First-principles data

Task: estimate the rev-vdW-DF2//r2SCAN+rVV10 result for the reaction Al(TMEDA)* + 3 F* → AlF3(TMEDA)(g) (TMEDA = tetramethylethylenediamine) at the added Al atom (originally bonded to 5 F) on α-AlF3(01-12) with one added AlF3 unit (1.92 nm² cell) (remark: not checked against measurements).
Answer: energy cost of releasing the etch product from the surface into the gas phase 3.45 eV

Q: What does HSE06 on r2SCAN+rVV10 geometries give for polar orthorhombic (Pca21) ZrO2 with Ti on 9.38% of the cation sites (stress-free, one quasi-random Zr29Ti3O64 cell, uniform polarization reversal with oxygen crossing the cation planes, through Pbcm) (remark: not checked against measurements)?
A: The polarization switching barrier is 150.0 meV per formula unit.

Task: estimate the HSE result for near-interface V_N in a SiO$_{2}$/Si$_{3}$N$_{4}$ stack (3-coordinated site (all Si) in amorphous Si$_{3}$N$_{4}$, 5.0 Å away from interface 2) (remark: one site in one model; one charge is only metastable; the glass itself may hold the carrier; not converged with the cell's size; this method missed its lab check).
Answer: thermodynamic transition level ε(-2/-3) relative to the valence band maximum of amorphous Si$_{3}$N$_{4}$ 4.64 eV, conduction band minimum of amorphous Si$_{3}$N$_{4}$ minus the (-2/-3) charge transition level -0.20 eV, thermodynamic transition level ε(-2/-3) relative to the valence band maximum of amorphous SiO$_{2}$ 6.98 eV and conduction band minimum of amorphous SiO$_{2}$ minus the (-2/-3) charge transition level 0.49 eV

Task: estimate the PBEsol ΔSCF on r2SCAN+rVV10 geometries result for a surface Ru atom (bonded to 6 Al and 4 Ru, and to Cl of the adsorbate; level with the adsorbate-free surface's top heavy atom; one of 2 alike) beside reacted SOCl2 (split into OS (on Al and Ru) and 2 × Cl (on Al and Ru)) on bare RuAl(110) (coverage 1.00 per nm²) (remark: its lab check passed, but had no case like this; other products may be lower).
Answer: Ru 3d5/2 chemical shift referenced to the substrate's own Ru 3d5/2 line -0.02 eV

Task: estimate the rev-vdW-DF2 on r2SCAN+rVV10 geometries result for one Ru atom on free-standing monolayer 1H-MoSe2 with two neighbouring empty Se columns (remark: not checked against measurements; leaving the opening costs more).
Answer: through-plane migration barrier across the sheet from the deepest site 0.87 eV

Task: estimate the B2GP-PLYP-D3(BJ)//ωB97X-D3(BJ) result for the gas-phase ion-pair formation e⁻ + InCl2(Me-amd) → InCl(Me-amd)⁺ + Cl⁻ + e⁻ (Me-amd: N,N'-dimethylacetamidinato) (remark: not checked against measurements).
Answer: thermodynamic threshold energy at 0 K 6.86 eV

Task: estimate the HSE06 on r2SCAN geometries result for an O atom (neighbours Ga at 1.96 Å (which has 4 O), Ga at 1.96 Å (4 O), Zn at 2.13 Å (5 O), In at 2.30 Å (6 O); 2.68 Å from the defect) at an O vacancy (charge +1; the missing O was bonded to 1 In, 1 Ga and 2 Zn; nearest metals In at 1.7 Å, Ga at 2.0 Å, Zn at 2.3 Å, Zn at 2.6 Å and Ga at 3.5 Å) in a-InGaZnO$_{4}$ (cooling rate 3 K/ps) (remark: not checked against measurements; a learned potential made the glass; this form is never the stable one in HSE06).
Answer: Fermi contact coupling A$_{iso}$ of ¹⁷O -32.0 MHz, ¹⁷O hyperfine principal value (smallest in magnitude) -24.2 MHz, intermediate-magnitude principal component of the oxygen-17 hyperfine interaction -24.5 MHz and principal ¹⁷O hyperfine coupling constant of largest magnitude -47.2 MHz

Task: estimate the r²SCAN result for C in an interstitial position complexed with H in an interstitial position in diamond cubic silicon (Fd$\bar{3}$m, cubic) (charge -1, C1 symmetry, local vibrational mode: the highest of 6, mainly a stretch of C-H).
Answer: deuterium isotopic shift Δν in the harmonic approximation (D substituted for the defect H) -781.1 cm^-1, harmonic frequency ratio r = ω(H)/ω(D) for deuterium substitution of the defect's hydrogen 1.364 and harmonic isotope shift ν(¹³C) − ν(¹²C) for substitution of the defect C atom -8.2 cm^-1

Task: estimate the r2SCAN+rVV10 result for the etch step (*O)3SiF + HCl(g) + NH3(g) → (*O)2SiClF + *OH + NH3(g) (HCl breaking the Si-O back bond, with NH3 as the proton's relay) on noncrystalline SiO$_{2}$ surface with 4.1 OH per 100 Å² (fourfold-coordinated Si, initially 1.58 Å from F and 1.60/1.61/1.63 Å from its O neighbors, 1.63 Å bond dissociates, 1.45 nm² simulation cell) (remark: one patch of a glass that a learned potential made; one site of one small amorphous model; the reference surface relaxed to a lower form; the surface is metastable, as it has a lower form).
Answer: bond length d_Si–Cl in the product for the bond formed in the reaction 2.01 Å and bond length d_O–H in the product for the bond formed in the reaction 0.96 Å

Task: estimate the ωB97M-V/SMD//B3LYP-D4 with 12 explicit outer waters and a learned potential's vibrations result for the aqueous conversion of [Hf(C2H2O3)(OH)2(H2O)3] (pentagonal bipyramidal, singlet, ligand bound by 1 alcohol O and 1 carboxyl O) to [Hf(C2H3O3)(OH)3(H2O)] (octahedral, singlet, ligand bound by 1 alcohol OH and 1 carboxyl O, protonated at coordinated alcohol O) (balanced by liquid water; ligand, in any protonation state: glycolate) (remark: not checked against measurements; unsure by about 10 kJ/mol).
Answer: standard Gibbs energy difference (products − reactants) at 25 °C 2.0 kJ mol⁻¹

Q: What does transition-state theory on rev-vdW-DF2//r2SCAN+rVV10 give for the reaction [C5H6O2]H* + TiCl4 → [C5H6O2]TiCl3* + HCl at a full inhibitor layer of acetylacetone (enol) (bound by Hacac → C5H7O2* + ½ H2; 2.5 per nm²) on clean Ru(0001) surface (10 Pa gas pressure, 1.57 nm² cell) (remark: not checked against measurements; from a constrained structure, not a true saddle; the top may be a constrained point on the way into the layer; with estimated vibrations)?
A: The Arrhenius activation energy for reaction from the adsorbed state (250 °C) is 0.35 eV, the log k (base 10, k in s⁻¹) for the surface reaction from the adsorbed state at 250 °C is 9.7 and the log10 of the reaction probability per surface collision at 250 °C is -2.6.

Q: What does harmonic transition-state theory on r2SCAN+rVV10//rev-vdW-DF2 give for the Ta(NH$_{3}$)Cl$_{2}$*-to-Ta(HCl)(NH$_{2}$)Cl* step on an ε-TaN(10$\bar{1}$1) slab terminated by N atoms (remark: the same calculation in rev-vdW-DF2 missed its lab check on barriers; further bonds break past the saddle)?
A: The base-10 logarithm of the forward reaction rate constant in s⁻¹ at 200 °C is -6.9, the base-10 logarithm of the forward reaction rate constant in s⁻¹ at 300 °C is -3.5, the base-10 logarithm of the forward reaction rate constant in s⁻¹ at 400 °C is -1.0 and the log10(k_−1/s⁻¹), reverse step, T = 300 °C is 6.6.